RPBE//r²SCAN+rVV10 run on SiO2(101) surface (α-cristobalite) bearing 4.9 OH/nm² as single silanols, reaction O-Zr(NEtMe)3* + NH3 → O-Zr(NH2)(NEtMe)2* + HNEtMe (co-reactant's ligand exchange; following O-H* + Zr(NEtMe)4 → O-Zr(NEtMe)3* + HNEtMe; the grafted Zr is bonded to one O and one OH of the surface), A = 1.63 nm² per surface cell (remark: r2SCAN+rVV10 missed its lab check on barriers; a lower path may exist; the path ends above the lowest product, and the step's own rise may be far lower) finished: energetic span δE, max(E_j − E_i) with state j after state i, desorption included = 0.40 eV